Simulation summary

DD-RSH-CAM gives a Se-for-F substitution (Se_F) in sellaite (magnesium fluoride) (remark: a further charge may be stable; the carriers may be the host's own; a charge may not be stable; this method missed its lab check) a most positive stable charge state of 5 e.
r²SCAN with HSE06 band edges predicts that an Ir-for-Li substitution (Ir_Li) in ferroelectric lithium niobate [R3c] (remark: a further charge may be stable; the carriers may be the host's own; a charge may not be stable) has a most positive stable charge state of 6 e.
HSE06 predicts that K in an interstitial position (K_i) in GaAlSb2 [P-4m2] (ordered alloy) (remark: a lower state may be missing; this method missed its lab check) has a most positive stable charge state of 1 e and a lowest stable net charge of 0.00 e.
r²SCAN with HSE06 band edges gives interstitial Fe in ZrO2 [Pca21] (remark: a lower state may be missing; a further charge may be stable; the carriers may be the host's own; a charge may not be stable) a most positive stable charge state of 5 e.
DD-RSH-CAM predicts that a W-for-Mg substitution (W_Mg) in MgZnO2 [Pmc21] (ordered alloy) (remark: a further charge may be stable) has a most positive stable charge state of 4 e and a lowest stable net charge of 0.00 e.
HSE06 gives a Mg-for-Ba substitution (Mg_Ba) in tetragonal perovskite BTO (remark: the perfect host is probably unstable at 0 K; the carriers may be the host's own; a charge may not be stable; a further charge may be stable) a most positive stable charge state of 2 e.
r²SCAN with HSE06 band edges gives Ni in an interstitial position (Ni_i) in CuAu-I GaAlAs2 (ordered alloy) (remark: a lower state may be missing) a most positive stable charge state of 1 e and a lowest stable net charge of 0.00 e.
DD-RSH-CAM predicts that a Pb-for-As substitution (Pb_As) in arsenic selenide [C2/m] (at the 4i position with 3 Se nearest neighbours at 2.47 Å on average) (remark: this method missed its lab check) has a most positive stable charge state of 0.00 e and a lowest stable net charge of -1 e.
HSE06 gives K on Cd's site in Mg3CdTe4 [P-43m] (an ordered alloy) (remark: a lower state may be missing; a charge may not be stable; a further charge may be stable; not checked against measurements) a most positive stable charge state of 1 e.
DD-RSH-CAM predicts that Na on Mg's site in MgZnSe2 [P-4m2] (an ordered alloy) (remark: a charge may not be stable; this method missed its lab check) has a most positive stable charge state of 2 e.
HSE06 predicts that a Sr-for-Zn substitution (Sr_Zn) in zinc-blende ZnS has a most positive stable charge state of 1 e and a lowest stable net charge of 0.00 e.
r²SCAN+rVV10 with HSE06 band edges gives Li on Al's site in Al2SbAs [P-4m2] (an ordered alloy) (remark: a further charge may be stable) a most positive stable charge state of 0.00 e and a lowest stable net charge of -2 e.
DD-RSH-CAM gives a B-for-O substitution (B_O) in bixbyite lanthana (remark: a further charge may be stable) a most positive stable charge state of 5 e and a lowest stable net charge of -3 e.
r²SCAN with HSE06 band edges gives a Cu-for-In substitution (Cu_In) in InAl3P4 [P-43m] (ordered alloy) (remark: this method missed its lab check) a most positive stable charge state of 1 e and a lowest stable net charge of -2 e.
HSE06 gives a Ba-for-Ga substitution (Ba_Ga) in indium gallium zinc oxide [R3m] (remark: the carriers may be the host's own; a charge may not be stable; a further charge may be stable; not checked against measurements) a most positive stable charge state of 1 e.
DD-RSH-CAM gives K in an interstitial position (K_i) in In3AlAs4 [P-43m] (ordered alloy) (remark: a lower state may be missing; this method missed its lab check) a most positive stable charge state of 1 e and a lowest stable net charge of 0.00 e.
r²SCAN+rVV10 with HSE06 band edges predicts that a Ge-for-Mo substitution (Ge_Mo) in 2H-molybdenum ditelluride [P63/mmc] (remark: a charge may not be stable) has a most positive stable charge state of 2 e and a lowest stable net charge of -2 e.
DD-RSH-CAM predicts that a Be-for-Al substitution (Be_Al) in Ga3AlP4 [P-43m] (ordered alloy) (remark: this method missed its lab check) has a most positive stable charge state of 0.00 e and a lowest stable net charge of -1 e.
HSE06 gives Li in an interstitial position (Li_i) in greenockite (cadmium sulphide) (remark: a lower state may be missing; this method missed its lab check) a most positive stable charge state of 1 e and a lowest stable net charge of 0.00 e.
r²SCAN with HSE06 band edges gives Au in an interstitial position (Au_i) in MgZn7Se8 [F-43m] (ordered alloy) (remark: a lower state may be missing) a most positive stable charge state of 1 e.
DD-RSH-CAM predicts that Mn in an interstitial position (Mn_i) in ScAl7N8 [Cm] (ordered alloy) (remark: a lower state may be missing; this method missed its lab check) has a most positive stable charge state of 4 e and a lowest stable net charge of -1 e.
r²SCAN+rVV10 with HSE06 band edges gives a Sc-for-Sb substitution (Sc_Sb) in orthorhombic antimony triselenide [Pnma] (4c Wyckoff site, 5 Se neighbors, mean distance 2.84 Å) (remark: a charge may not be stable; a further charge may be stable) a most positive stable charge state of 2 e and a lowest stable net charge of 0.00 e.
HSE06 gives a Li-for-Pb substitution (Li_Pb) in antiferroelectric PZO (4-fold oxygen-coordinated 4g site, mean bond distance 2.50 Å) (remark: not checked against measurements) a most positive stable charge state of 3 e and a lowest stable net charge of -1 e.
r²SCAN with HSE06 band edges gives a Sn-for-Al substitution (Sn_Al) in luzonite Ga3AlAs4 [P-43m] (ordered alloy) (remark: this method missed its lab check) a most positive stable charge state of 1 e and a lowest stable net charge of 0.00 e.